Simulation summary

crystal  space group  case  theory  result
cubic InCuPdTi  #216  -  HSE06  density of states within about 0.2 eV of the Fermi level 0.346 states/eV per atom; mean Fermi velocity 4.368 10⁵ m/s; shear modulus (Hill average) 40.81 GPa; Young's modulus (Hill average) 111.8 GPa; elastic constant C11 160.9 GPa; elastic constant C12 133.9 GPa
orthorhombic Pt5Ti  #65  -  r²SCAN  density of states within about 0.2 eV of the Fermi level 0.780 states/eV per atom
tetragonal CdSrSi  #119  -  LDA  density of states within about 0.2 eV of the Fermi level 0.534 states/eV per atom
rhombohedral Al4AsBi3  #160  -  r²SCAN  density of states within about 0.2 eV of the Fermi level 0.023 states/eV per atom
W  P6/mmm  -  r2SCAN-L  density of states within about 0.2 eV of the Fermi level 1.338 states/eV per atom; mean Fermi velocity 3.424 10⁵ m/s
Au3BiS4  I-42m  -  PBEsol+D3  density of states within about 0.2 eV of the Fermi level 0.627 states/eV per atom
orthorhombic Rh5Ta3  #65  +1.6% biaxial strain parallel to (001)  HSE06  density of states within about 0.2 eV of the Fermi level 0.452 states/eV per atom; energy relative to the unstrained cell 6.278 meV/atom; mean in-plane stress, positive in tension 4.260 GPa
HfPtAg2  I4/mmm  -  optB86b-vdW  density of states within about 0.2 eV of the Fermi level 0.481 states/eV per atom; mean Fermi velocity 4.003 10⁵ m/s